Simulation summary

| crystal | symmetry | case | theory | remark | result |
|---|---|---|---|---|---|
| a-In–Ga–Zn–O with cation ratio In:Ga:Zn = 5:1:6 | - | In atom (neighbours O at 2.04, 2.12, 2.17, 2.21 and 2.25 Å; nearest metal In at 3.13 Å; 3.01 Å from the defect) at an O vacancy holding one H (charge 0; as H on metal; the missing O was bonded to 3 In and 1 Ga; nearest metals In at 2.2 Å, Ga at 2.5 Å, In at 2.7 Å, In at 2.9 Å and Zn at 3.4 Å) | HSE06 on r²SCAN geometries | a learned potential made the glass; it may ionize in a larger cell; this form is never the stable one in HSE06 | s-channel spin population in the atom's projector augmented-wave sphere 0.003 electrons; l = 1 projected spin population in the atom's PAW augmentation sphere 0.002 electrons; d-orbital spin population in the atom's PAW sphere 0.001 electrons |
| RuF* → Ru* + F* on N-precovered Ru(0001) (5.9 N/nm²) | - | A = 1.02 nm² | harmonic transition-state theory on RPBE//rev-vdW-DF2 | the layer rearranges into a higher form than its reference, and a lower one may exist | 200 °C forward rate constant, log10(k/s⁻¹) -0.5; 300 °C forward rate constant, log10(k/s⁻¹) 1.7; 400 °C forward rate constant, log10(k/s⁻¹) 3.3; log10 of the reverse rate coefficient in s⁻¹ per surface site at 300 °C, for unit coverages of the reacting species 10.0 |
| ionizing electron–RuO2(OH) collision in the gas phase that yields the RuO2 cation, a neutral OH fragment and 2 free electrons | - | - | CCSD(T)//ωB97X-D3(BJ) | not checked against measurements; some of this molecule's thresholds have a large triples correction | E_th (thermochemical, 0 K) 13.13 eV |
| V_O defect in the interface region of a-Al2O3 on a-In3GaZn2O8 | - | distance to interface 1 = 2.6 Å, in a-In3GaZn2O8, nearest neighbors 3 × In, 1 × Zn | r²SCAN | one site in one model; the defect moves or rebonds away from this site; not converged with the cell's size; a lower structure may be missing; the same calculation in HSE06 missed its lab check | U_eff (q = +1) -0.15 eV |
| titanium aluminum nitride (Ti2AlN) | P63/mmc | one H atom captured by the Ti monovacancy | r²SCAN+rVV10 on rescaled r²SCAN geometries | not checked against measurements | log10 of the vacancy concentration per host atom required to trap 50% of the H at 100 °C -5.5; log10 of the vacancy concentration per host atom required to trap 50% of the H at 400 °C -3.2; log10 of the vacancy concentration per host atom required to trap 50% of the H at 800 °C -2.1 |
| indium gallium zinc oxide (InGaZnO4) | P2/m | vacancy–tin defect pair (V_O–Sn_Ga), Ga and Zn ordered in rows, charge +1, on the O site with 2 Ga at 1.88 to 2.15 Å and 2 Zn at 1.97 Å, atom: O with 1 Ga at 1.86 Å, 2 Zn at 2.01 to 2.02 Å and 1 Sn at 2.25 Å, 2.3 Å from the defect | r²SCAN ΔSCF | such values missed their lab check | O 1s BE shift referenced to the same crystallographic site in the pristine host 0.58 eV; O 1s BE shift referenced to the mean over O sites in the pristine host 0.65 eV; O 1s BE shift due to initial-state effects, relative to the same lattice site in the pristine bulk 0.75 eV; final-state contribution to the O 1s core-level shift relative to the same site in the perfect crystal -0.17 eV |
| Pca21-phase ZrO2 with tin on 3.12% of its cation sites and charge-uncompensated vacancies on 3.12% of its O sites | - | fully relaxed at zero stress, one Zr31SnO62 special quasirandom structure, uniform switching path that exchanges the polar and spacer layers | r²SCAN+rVV10 | - | average anion displacement relative to the cations 0.556 Å; effective charge of an anion over its travel -2.03 e |
| gas-phase reaction Si(CH3)3(OCH3) + SiH(OSiH3)3 → SiH(CH3)3 + Si(OCH3)(OSiH3)3 | - | second reactant: a molecular model of a hydride; surface modeled: silica | PBE0-D3(BJ)//ωB97X-D3(BJ) | not checked against measurements | enthalpic barrier at 298 K from infinitely separated reactants along the singlet reaction path 95.1 kJ/mol |
| dissociative ionization of gaseous Mo(C2H4)(CO)3 by electron impact to give Mo(C2H4)(CO)2 + CO⁺ + 2 e⁻ | - | - | ωB97M-V//ωB97X-D3(BJ) | not checked against measurements | E_th (thermochemical, 0 K) 15.96 eV |
| Ga2O3 with an amorphous structure | - | H atom (of a hydroxyl; nearest O at 0.975 and 1.74 Å; its O has Ga at 1.87 Å (which has 4 O), Ga at 1.89 Å (4 O)) at an O vacancy holding two H (charge +2; as one H on metal and a hydroxyl; the missing O was bonded to 3 Ga; nearest metals Ga at 1.8 Å, Ga at 1.9 Å, Ga at 2.4 Å, Ga at 3.1 Å and Ga at 3.5 Å) | LAK on r²SCAN geometries | such values missed their lab check, which had only other elements; a learned potential made the glass | C_Q (e²qQ/h) of ²H 0.247 MHz; quadrupolar asymmetry parameter η_Q 0.09 |
| HOCO + H⁺ + 2e⁻ channel in the electron ionization of gas-phase HCOOH | - | parent molecule: formic acid | PBE0-D3(BJ)//ωB97X-D3(BJ) | - | E_th (thermochemical, 0 K) 17.74 eV |
| layer of Nb adatoms on the Si-terminated (10-12) surface of NbSi2 | - | A = 1.53 nm² | RPBE//rev-vdW-DF2 | not checked against measurements; the surface itself rearranges; lies above a mixture of thinner and denser layers in rev-vdW-DF2 | average formation energy per adsorbate at a coverage of 2.6 nm⁻², relative to bulk Nb 0.14 eV |